Computed values

crystal  space group  system  theory  half the trace of the surface stress tensor (tensile positive) [N/m]
ZrAgAl (0001)  P-6m2, No. 187  top layer half a layer of Zr, then AgAl  r2SCAN  -0.3
tetragonal TlS (110)  I4/mcm, No. 140  top layer half a layer of Tl, then S  r²SCAN+rVV10  0.2
YPtP (0001)  P-6m2, No. 187  top layer half a layer of Y, then PtP  r2SCAN  -0.7
PtZn2Al6 (100)  Immm, No. 71  top layer PtZn2Al6, then PtZn2Al6  r2SCAN  1.5